Computed values

VMo [Pm-3m] | DFT-HSE06 | calculated bandgap: 0.00 eV
copper(II) molybdate-III (100) [P-1], 4.6-Å-thick slab | DFT-r2SCAN (remark: not the ground state) | calculated bandgap: 0.89 eV
K4Ca4AsP3 [I4mm] | DFT-HSE06 | calculated bandgap: 2.29 eV
YSc2GaC [P4/mmm] | DFT-HSE06 | calculated bandgap: 0.00 eV
Hf3P [Cmcm] | DFT-PBEsol | calculated bandgap: 0.00 eV
WNi3 (10-10) [P63/mmc], 8.7-Å-thick slab | DFT-r2SCAN | calculated bandgap: 0.00 eV
Au4Cu5Zn, thin (100)-oriented layer, ~13 Å thick, indexed on the ordered crystal's axes | DFT-PBEsol | calculated bandgap: 0.00 eV
BePb3S4 [P-43m] | SCAN | calculated bandgap: 0.00 eV
CsCdInP2 (100) [C2/m], 13.7-Å-thick slab | sX-LDA | calculated bandgap: 0.97 eV
Mg3Y3Ir2Au (10-10) [P-62m], 6.4-Å-thick slab | r²SCAN+SOC | calculated bandgap: 0.00 eV
Ir5Pd [P-3m1] | DFT-PBEsol | calculated bandgap: 0.00 eV
Ti5Nb (010) [Amm2], 6.5-Å-thick slab | DFT-HSE06 | calculated bandgap: 0.00 eV
VWMoGe6 [Fmm2], (100) surface, 7.0 Å film | DFT-r2SCAN | calculated bandgap: 0.00 eV
KAuCl2 (010) [C2/m], 14.8-Å-thick slab | HISS | calculated bandgap: 5.50 eV
LiRaFeF6 [P312], (11-20) surface, 10.6 Å film | DFT-PBEsol | calculated bandgap: 1.33 eV
ZrSnPtS6 [Cm] | HSE03 | calculated bandgap: 1.78 eV
ordered CdSe0.75Te0.25 [R3m] | DFT-HSE06 | calculated bandgap: 0.90 eV
Cr4AgZnTe4Se4 [Imm2] | HISS | calculated bandgap: 0.00 eV
CaRhBi2 [P4/nmm] | OFR2 | calculated bandgap: 0.00 eV
CuCoS2, thin (11-20)-oriented layer, ≈12-Å-thick layer with the outermost Co substituted by Ni, indices in the ordered crystal's lattice basis | HSEsol | calculated bandgap: 0.00 eV
TaVPt4Ni2 [C222] | DFT-PBEsol | calculated bandgap: 0.00 eV
Ba2AuSb (110) [Fm-3m], 8.6-Å-thick slab | DFT-HSE06 | calculated bandgap: 0.73 eV
Hg2Zn3Se3Te2 [R3m], (11-20) surface, 8.5 Å film | DFT-HSE06 | calculated bandgap: 1.88 eV
Sc2HfIr3 (110) [P4/mmm], 6.6-Å-thick slab | DFT-r2SCAN | calculated bandgap: 0.00 eV